Au1 Pd2 Zr1 in I4/mmm, at 20 GPa; LDA; cell volume per atom: 14.8 Å³/atom
Ca1 Sb2 in P2₁/m; vdW-DF-cx; cell volume per atom: 28.1 Å³/atom
Al1 Ga1 Hg1 S3 Se1 in P1, -3% biaxial strain in the (010) plane; SevenNet-l3i5 (machine-learned potential); cell volume per atom: 23.6 Å³/atom
Sc2Ru2Al in Immm; HSE; cell volume per atom: 17.5 Å³/atom
F6 In1 La1 in Fm3̄m, +1% biaxial strain in the (001) plane; HSE; cell volume per atom: 21.8 Å³/atom
Y3CoAl3Sn2 in P-62m; MS-B86bl; cell volume per atom: 21.4 Å³/atom
P3 Pb1 Sb1 Sn2 Zn1 in P1; HSE; cell volume per atom: 27.5 Å³/atom
Bi12 O20 Sn1 in I23, -1.2% uniaxial strain along [111]; r²SCAN; cell volume per atom: 16.3 Å³/atom